With DFT (PBEsol), we obtain for V_Pd× in Be₁₂Pd (space group I4/mmm) (supercell size: 52 atoms) a near-Fermi-level density of states (DOS, window half-width ≈ 0.4 eV) of 0.180 states/eV per atom.

Calculations on Sc₂Ir₅P₂ (space group P4/mmm) with hybrid DFT (HSE06) yield a near-Fermi-level density of states (DOS, window half-width ≈ 0.4 eV) of 0.250 states/eV per atom.

With DFT (r2SCAN), we obtain for V_In× in Ni₈In₂Bi (space group P4/mmm) (supercell size: 44 atoms) a near-Fermi-level density of states (DOS, window half-width ≈ 0.4 eV) of 0.767 states/eV per atom, a spin polarization around the Fermi energy of -33.17 %, a total magnetic moment per cell of 6.82 Bohr magnetons and a largest atomic spin magnetic moment of 0.535 Bohr magnetons.

Calculations on N substituting for S (site 6 of 8) in Hf2ZrTaS8 (space group Cm) (1 in 16) with r2SCAN+rVV10 yield a near-Fermi-level density of states (DOS, window half-width ≈ 0.4 eV) of 0.199 states/eV per atom.

With DFT (LDA), we obtain for Mn₃GaN (space group R3̄m) a near-Fermi-level density of states (DOS, window half-width ≈ 0.4 eV) of 0.786 states/eV per atom, a spin polarization around the Fermi energy of -15.05 % and a largest atomic spin magnetic moment of 1.108 Bohr magnetons. In experiments on Mn3GaN (cubic, Pm-3m), the ordered moment is 2.34 μB (for Mn, 4.2 K).

With r2SCAN+SOC, we obtain for Hf₂CoNi (space group P4/mmm) a near-Fermi-level density of states (DOS, window half-width ≈ 0.4 eV) of 0.928 states/eV per atom.

Calculations on V_Mg× (next to 6 Mg and 8 Rh) in Mg₂Rh₃Si (space group Cmmm) (supercell size: 36 atoms) with DFT (PBEsol) yield a near-Fermi-level density of states (DOS, window half-width ≈ 0.4 eV) of 0.321 states/eV per atom.

With HSE06+D3(BJ), we obtain for NpOI (space group P4/nmm) (remark: doubtful) a near-Fermi-level density of states (DOS, window half-width ≈ 0.4 eV) of 0.017 states/eV per atom.

Calculations on HfTiZr₄Ga₄ (space group P4/m) with WC yield a near-Fermi-level density of states (DOS, window half-width ≈ 0.4 eV) of 1.017 states/eV per atom, a spin polarization around the Fermi energy of -0.41 % and a largest atomic spin magnetic moment of 0.849 Bohr magnetons.

With r2SCAN+SOC, we obtain for Cu_Ga× (5-fold site) in Y₂Pd₄CuGa₃ (space group P4̄m2) (supercell size: 40 atoms) a near-Fermi-level density of states (DOS, window half-width ≈ 0.4 eV) of 0.482 states/eV per atom.

With DFT (PBEsol), we obtain for V_N× in TiTaAlN (space group P6̄m2) (supercell size: 32 atoms) a near-Fermi-level density of states (DOS, window half-width ≈ 0.4 eV) of 0.448 states/eV per atom.

With DFT (r2SCAN), we obtain for V_Ba× in BaPd₂Bi₃ (space group R3̄m) (supercell size: 24 atoms) a near-Fermi-level density of states (DOS, window half-width ≈ 0.4 eV) of 0.441 states/eV per atom.

With DFT (PBEsol), we obtain for Fe_Pd in CsCl-type PdAl (1/16 substitution) a near-Fermi-level density of states (DOS, window half-width ≈ 0.4 eV) of 0.363 states/eV per atom, a spin polarization around the Fermi energy of -0.58 %, a total magnetic moment per cell of 0.553 Bohr magnetons and a largest atomic spin magnetic moment of 0.645 Bohr magnetons.

Calculations on Cu_Ge× in CuTiGe (space group P6₃mc) (supercell size: 36 atoms) with DFT (PBEsol) yield a near-Fermi-level density of states (DOS, window half-width ≈ 0.4 eV) of 0.514 states/eV per atom.

With r2SCAN+D3(BJ)-ATM, we obtain for La3GaO (space group C2/m) a near-Fermi-level density of states (DOS, window half-width ≈ 0.4 eV) of 0.813 states/eV per atom.

With hybrid DFT (HSE06), we obtain for V_Sn× (site 1 of 4) in Sn₂Si₃ (space group Cm) (supercell size: 30 atoms) (remark: doubtful: a label or description may not fit the structure that was computed) a near-Fermi-level density of states (DOS, window half-width ≈ 0.4 eV) of 0.088 states/eV per atom.

With hybrid DFT (HSE06), we obtain for B_C (site 2 of 8) in Nb₃Ti₅C₈ (space group R3m) (doped with 12.5% boron) a near-Fermi-level density of states (DOS, window half-width ≈ 0.4 eV) of 0.182 states/eV per atom.

With DFT (LDA), we obtain for Sc₇Hf₂ (space group P3̄1m) a near-Fermi-level density of states (DOS, window half-width ≈ 0.4 eV) of 1.650 states/eV per atom.

Calculations on Pd₇SnP₂ (space group Fmmm) with optPBE-vdW yield a near-Fermi-level density of states (DOS, window half-width ≈ 0.4 eV) of 0.462 states/eV per atom.

With r2SCAN+D3(BJ), we obtain for V_N× (next to 4 Hf and 2 Sc) in ScHf₃N₄ (space group Pm3̄m) (supercell size: 32 atoms) a near-Fermi-level density of states (DOS, window half-width ≈ 0.4 eV) of 0.299 states/eV per atom.

With hybrid DFT (HSE06), we obtain for Hf₂V₃Co (space group R3̄m) (remark: doubtful: the average over energy may be far from the value at the Fermi level itself, and can even change the other way) a near-Fermi-level density of states (DOS, window half-width ≈ 0.4 eV) of 0.502 states/eV per atom.

With OFR2, we obtain for Sb substituting for Bi in Zr6FeBi2 (space group P31m) (1 in 6) (remark: doubtful: the cells may differ in a second way, such as a distortion that only some of them made, so their differences needn't come from the stated change) a near-Fermi-level density of states (DOS, window half-width ≈ 0.4 eV) of 0.936 states/eV per atom.

With DFT (r2SCAN), we obtain for SrCu₃ (space group C2/m) a near-Fermi-level density of states (DOS, window half-width ≈ 0.4 eV) of 0.431 states/eV per atom.

With hybrid DFT (HSE06), we obtain for Ga_Sn (6-fold site) in SrRuSn₃ (space group I4mm) (1/15 substitution) (remark: doubtful: the cells may differ in a second way, such as a distortion that only some of them made, so their differences needn't come from the stated change) a near-Fermi-level density of states (DOS, window half-width ≈ 0.4 eV) of 0.449 states/eV per atom.

Calculations on V_Pt× (site 1 of 2) in NbPt₃ (space group I4/mmm) (supercell size: 36 atoms) with hybrid DFT (HSE06) yield a near-Fermi-level density of states (DOS, window half-width ≈ 0.4 eV) of 0.368 states/eV per atom.

With hybrid DFT (HSE06), we obtain for Al_Ga in MgPt₅Ga (space group P4/mmm) (1/4 substitution) a near-Fermi-level density of states (DOS, window half-width ≈ 0.4 eV) of 0.543 states/eV per atom.

With r2SCAN+rVV10, we obtain for Pt substituting for Ni (4-fold site) in Y2Ni3MnGe4 (space group C222) (1 in 9) (remark: not the ground state) a near-Fermi-level density of states (DOS, window half-width ≈ 0.4 eV) of 0.439 states/eV per atom, a spin polarization around the Fermi energy of -0.78 %, a total magnetic moment per cell of 11.05 Bohr magnetons and a largest atomic spin magnetic moment of 3.746 Bohr magnetons.

With DFT (PBEsol), we obtain for La_Sr in SrYIr₄ (space group F4̄3m) (1/4 substitution) a near-Fermi-level density of states (DOS, window half-width ≈ 0.4 eV) of 0.768 states/eV per atom.

With HSE06+D3(BJ), we obtain for NbTi₂Sn₂S₁₀ (space group C2/m) a near-Fermi-level density of states (DOS, window half-width ≈ 0.4 eV) of 0.133 states/eV per atom.

Calculations on P substituting for B in MoB3 (space group R-3m) (1 in 24) with DFT (PBEsol) yield a near-Fermi-level density of states (DOS, window half-width ≈ 0.4 eV) of 0.207 states/eV per atom.

With DFT (PBEsol), we obtain for a neutral N vacancy in Ta5NbN3 (space group R3) (36-atom cell) a near-Fermi-level density of states (DOS, window half-width ≈ 0.4 eV) of 0.452 states/eV per atom.

Calculations on Ag substituting for Ru in VRuCoNi (space group Pmmm) (25% Ag) with DFT (LDA) yield a near-Fermi-level density of states (DOS, window half-width ≈ 0.4 eV) of 0.992 states/eV per atom, a spin polarization around the Fermi energy of -7.78 %, a total magnetic moment per cell of 1.934 Bohr magnetons and a largest atomic spin magnetic moment of 0.481 Bohr magnetons.